Computed values

compound, space group, system, functional, remark, pair separation r(O–O) for the most stable structure identified [Å]
NiAl, Pm-3m, "O–O complex, with each O sitting off-centre in its own Ni vacancy,, CsCl-type structure, 108-site supercell", r2SCAN, "the two sharing one site, which wasn't tried, may be lower", 2.64